Computed values

With r²SCAN+D3(BJ)+SOC, we obtain for Sc$_{2}$Sb in P4/nmm, No. 129 a calculated band gap of 0.00 eV. Calculations on Pt2Cu5Ni in I4/mmm with r²SCAN+rVV10 yield a calculated band gap of 0.00 eV. With r²SCAN0, we obtain for Sr$_{2}$Ga$_{2}$Al$_{2}$TeS$_{7}$ in Cm, No. 8 a calculated band gap of 4.70 eV. With SG4, we obtain for Cs$_{2}$Li$_{3}$At$_{5}$ in C2/m, No. 12 ((100)-plane biaxial strain: +2.4%) a calculated band gap of 2.81 eV. With PBE0-1/3, we obtain for Ta$_{2}$Se$_{5}$ in C2/c, No. 15 (remark: doubtful) a calculated band gap of 1.23 eV. With r²SCAN+SOC, we obtain for InGaAsSb in P4mm, No. 99 ((001)-plane biaxial strain: +0.75%) a calculated band gap of 0.00 eV. With GGA-PBEsol, we obtain for W3Cr in Fm-3m a calculated band gap of 0.00 eV. With DD-PBE0, we obtain for PbCd$_{3}$SSe$_{3}$ in Pmm2, No. 25 a calculated band gap of 1.68 eV. Calculations on WO$_{3}$ (tungstia) in Pbcn, No. 60 ([100] axis strained uniaxially by -0.5%) with HSE yield a calculated band gap of 2.68 eV. In experiments on WO3 (P21/c), the band gap is 2.7 eV (n-type). Calculations on YSc$_{2}$InN$_{4}$ in I4/mmm, No. 139 ([110] axis strained uniaxially by -1%) with GW (G0W0 from PBEsol) yield a calculated band gap of 1.64 eV. With PBEsol+DMFT, we obtain for VSTe in R-3m a calculated band gap of 0.00 eV. With optB86b-vdW, we obtain for Cd2Zn3SSe4 in R3m a calculated band gap of 0.73 eV.